Task: estimate the GGA-PBEsol result for the Pb_Ga defect in Ga-Al compound GaAl5 in #164 (1 in 4).
Answer: density of electronic states g(E) within roughly 0.4 eV on either side of the Fermi level 0.426 states/eV per atom

Task: estimate the LDA result for Ga substituting for Ge in K4Au7Ge2 in R-3m (1 in 4).
Answer: density of electronic states g(E) within roughly 0.4 eV on either side of the Fermi level 0.252 states/eV per atom

Task: estimate the GGA-PBEsol result for the In_Sn defect in Ag-Cu-Sn compound AgCu4Sn in #216 (1 in 4).
Answer: density of electronic states g(E) within roughly 0.4 eV on either side of the Fermi level 0.369 states/eV per atom

Task: estimate the GGA-PBEsol result for a neutral V-on-Ga antisite in V2FeGa in Ama2 (32-atom cell).
Answer: density of electronic states g(E) within roughly 0.4 eV on either side of the Fermi level 0.793 states/eV per atom

Q: What does r2SCAN+SOC give for the neutral V_Ga defect (5-fold site) in Ca-Pt-Ga compound Ca3Pt2Ga9 in #12 (28-atom cell)?
A: The density of electronic states g(E) within roughly 0.4 eV on either side of the Fermi level is 0.323 states/eV per atom.

Task: estimate the HSE result for hafnium chromium arsenide (HfCrAs) in #157.
Answer: density of electronic states g(E) within roughly 0.4 eV on either side of the Fermi level 0.408 states/eV per atom

Task: estimate the GGA-PBEsol result for Nb substituting for Hf (site 1 of 3) in HfTaC2 in P3m1 (1 in 9).
Answer: density of electronic states g(E) within roughly 0.4 eV on either side of the Fermi level 0.263 states/eV per atom

Q: What does rev-vdW-DF2 give for the Re_V defect in B2 VRu in #221 (1 in 16)?
A: The density of electronic states g(E) within roughly 0.4 eV on either side of the Fermi level is 1.283 states/eV per atom.

Q: What does GGA-PBEsol give for HfNb2IrO8 in Cmmm?
A: The density of electronic states g(E) within roughly 0.4 eV on either side of the Fermi level is 0.145 states/eV per atom, the GH is 94.51 GPa, the Young's modulus E in the Hill approximation is 251.8 GPa, the polycrystalline Poisson's ratio ν (Hill average) is 0.332, the longitudinal acoustic velocity (polycrystalline average) is 6.799 km/s and the S-wave velocity of the polycrystalline material is 3.406 km/s.

Q: What does GGA-PBEsol give for the neutral Ge_i defect in strontium silver gallium germanide (SrAg2GaGe) in #107 (25-atom cell)?
A: The density of electronic states g(E) within roughly 0.4 eV on either side of the Fermi level is 0.334 states/eV per atom.

Task: estimate the r2SCAN+rVV10 result for the Pb_Sn defect in Pd-Cu-Sn compound Pd2CuSn in #123 (12.5% Pb).
Answer: density of electronic states g(E) within roughly 0.4 eV on either side of the Fermi level 0.394 states/eV per atom

Task: estimate the GGA-PBEsol result for a free-standing 2D crystal of zirconium vanadium selenide (Zr2VSe6).
Answer: density of electronic states g(E) within roughly 0.4 eV on either side of the Fermi level 0.444 states/eV per atom, spin polarization near EF 63.89 % and largest local magnetic moment (spin contribution) 1.112 Bohr magnetons

Q: What does GGA-PBEsol give for the neutral Al_Sb defect (site 5 of 6) in Ga6AlAsSb6 in #160 (42-atom cell)?
A: The density of electronic states g(E) within roughly 0.4 eV on either side of the Fermi level is 0.177 states/eV per atom.

Q: What does r2SCAN-L give for the neutral Au_Ag defect in Au-Ag-Bi compound Au3Ag2Bi3 in #193 (32-atom cell)?
A: The density of electronic states g(E) within roughly 0.4 eV on either side of the Fermi level is 0.387 states/eV per atom.

Q: What does GGA-PBEsol give for the La-Y-Pt compound La3YPt8 in #8?
A: The density of electronic states g(E) within roughly 0.4 eV on either side of the Fermi level is 0.496 states/eV per atom.

Q: What does r²SCAN give for the neutral Mg_Nb defect in Mg-Nb-Pd compound MgNbPd6 in #123 (32-atom cell)?
A: The density of electronic states g(E) within roughly 0.4 eV on either side of the Fermi level is 0.653 states/eV per atom.